First-principles data

formula	system	theory	remark	result
adsorbed NO on the Si-terminated (112) surface of tetragonal MoSi<sub>2</sub>	slab cell with a surface area of 1.24 nm²	rev-vdW-DF2	the surface itself rearranges; at best metastable in rev-vdW-DF2	work function (6.5 per nm²) 6.05 eV; mean Bader charge per adsorbate (6.5 per nm²) -2.15 e
bare Ru(0001)	full inhibitor layer of butylamine (bound by BuNH2 → C4H10N* + ½ H2), 1.57 nm² cell, 2.5 molecules per nm²	r2SCAN+rVV10	-	work function 3.01 eV